Calculated properties

1. tetragonal MgO3Sn (space group I4/mcm, tetragonal): r2SCAN hole effective mass in the ab plane 1.6 m_e
2. trigonal F6Mn2Sr (space group P-31m, trigonal): r2SCAN+U hole effective mass in the ab plane 6.1 m_e
3. tetragonal AgGaS4Zn2 (space group I-42m, tetragonal): r2SCAN hole effective mass in the ab plane 1.1 m_e, m*h,∥c 1.1 m_e
4. Li3AuO2 (space group P42/mnm): r2SCAN hole effective mass in the ab plane 3.1 m_e, m*h,∥c 3.2 m_e
5. Rb2Bi2(SeO3)3F2 (space group Cm): r2SCAN hole effective mass along the b axis 1.7 m_e, m*h,∥c 4.3 m_e, hole effective mass perpendicular to the bc plane 15 m_e
6. Li4InTcO6 (space group C2): r2SCAN hole effective mass along the b axis 3.0 m_e, hole effective mass at 8° from the a axis 4.2 m_e, hole effective mass at 8° from the c* axis 6.4 m_e
7. monoclinic Cl2H6MgN2 (space group C2/m, monoclinic): r2SCAN+rVV10 hole mass 5° off the bc-plane normal 0.72 m_e, hole effective mass along the b axis 2.4 m_e, hole band mass in a direction inclined at 5° to [001] 2.7 m_e
8. orthorhombic Cr2IO8Pa (space group Cmmm, orthorhombic): r2SCAN hole effective mass along the a axis 0.66 m_e, hole effective mass along the b axis 0.81 m_e, m*h,∥c 9.9 m_e
9. monoclinic C10H13BrN2O4 (space group P21, monoclinic): r2SCAN+rVV10 hole effective mass along the b axis 2.6 m_e, hole effective mass along the a axis 9.7 m_e
10. Ce2HfSe5 (space group Pnma): r2SCAN hole effective mass along the b axis 6.4 m_e, m*h,∥c 25 m_e, hole effective mass along the a axis 32 m_e
11. Th(SO4)2·9H2O (space group P21/m): r2SCAN+rVV10 hole effective mass along the b axis 14 m_e, hole effective mass at 11° from the a axis 24 m_e, hole effective mass at 11° from the c* axis 30 m_e
12. monoclinic Co6F11O (space group C2, monoclinic): r2SCAN+U hole mass 5° off the bc-plane normal 17 m_e, hole effective mass along the b axis 18 m_e, hole band mass in a direction inclined at 5° to [001] 34 m_e